Within r2SCAN, HfSi2N4 in P-3m1, no. 164 is found to have a ρ of 6.18 g/cm^3, an energy relative to competing phases of 209 meV per atom and an atomisation energy per atom of 6.25 eV atom⁻¹.
The (310) surface of Ti2Ir2PtZn in C2/m was studied in PBEsol, where its surface energy σ equals 2.08 J/m^2.
B3AsP2 in Cc, no. 9 was studied in HSE06+D3, where its calculated smallest direct gap equals 2.59 eV, its calculated band-gap energy (incl. SOC) equals 1.82 eV, its ρ equals 3.95 g/cm^3 and its energy relative to competing phases equals 5 meV per atom.
Within r2SCAN, the (01-11) face of Hf2Zr6N in P-3m1, no. 164 is found to have a surface energy σ of 1.82 J/m^2.
PaMn2 in Cmcm was studied in r2SCAN, where its enthalpy of formation equals -0.03 eV atom⁻¹.
The (150) face of Sc2BO in Cmcm, no. 63 was studied in r2SCAN, where its vacuum work function equals 3.69 eV.
Within HSE06, CsKNaPO4 in P2_13, no. 198 is found to have a calculated band-gap energy of 5.75 eV.
The (111) face of lutetium hafnate (Lu2Hf2O7) in C2/m, no. 12 was studied in r2SCAN, where its surface energy σ equals 1.11 J/m^2.
Within r2SCAN, Ba2CdHfO5 in Pnma is found to have an enthalpy of formation of -2.88 eV atom⁻¹.
The (110) surface of Ru4Zn2Si3 in I4/mmm was studied in r2SCAN (remark: on (110), with the saddle 0.76 eV below the gas), where its H2 dissociation barrier starting from the gas-phase molecule at the r2SCAN level equals 0 eV.
Pd2Te3 in R-3c was studied in r2SCAN, where its ρ equals 7.93 g/cm^3, its energy relative to competing phases equals 49 meV per atom, its atomisation energy per atom equals 3.30 eV atom⁻¹ and its total density of states (TDOS) at E_F equals 0.49 per eV per atom.
Within r2SCAN+U ΔSCF, scaled to measurement, BaMg3GeN4 in I4/m is found to have an estimated lowest 4f→5d absorption energy of Ce³⁺ of 2.20 eV.
The (201) face of Mg3Rh2Cu2CdSb4 in Pm, no. 6 was studied in r2SCAN+rVV10, where its surface energy σ equals 0.81 J/m^2.
Tl10Sr9O14 in C2/m, no. 12 was studied in r2SCAN, where its magnetic moment equals 0.00 μB/atom.
Within r2SCAN, the (310) face of Mn3SnC in Pm-3m, no. 221 is found to have a surface energy σ of 1.47 J/m^2.
Ti10Hg7N6 in P2/m, no. 10 was studied in r2SCAN, where its enthalpy of formation equals -1.10 eV atom⁻¹.
Co2RuO6 in R-3 was studied in r2SCAN+rVV10, where its bulk modulus B_0 equals 82 GPa.
Within HSE06, Cs2InGaTeS3 in Cm, no. 8 is found to have a calculated smallest direct gap of 3.36 eV.
Within HSE06, Sr5CaSi2O10 in C2/c, no. 15 is found to have a magnetic moment of 0.00 μB/atom.
NaCoNiAl3Si in P4/nmm, no. 129 was studied in r2SCAN, where its enthalpy of formation equals -0.37 eV atom⁻¹.
Within r2SCAN, GaAlO3 in Pna2_1, no. 33 is found to have a ρ of 5.00 g/cm^3, an energy relative to competing phases of 27 meV per atom and an atomisation energy per atom of 5.66 eV atom⁻¹.
Within r2SCAN, interstitial H in Lu6Ni16Ge7 in Fm-3m (remark: in a cell of 29 atoms) is found to have a H binding energy (one added atom) of 1.12 eV and a partial atomic volume of a single added H atom of -1.7 Å3.
Ti3Ta18Nb3Hg5Cd in Cm, no. 8 was studied in r2SCAN, where its average volume per atom equals 18.5 A^3/atom.
NiRh3Al5O in P-4m2, no. 115 was studied in r2SCAN, where its magnetic moment equals 0.00 μB/atom.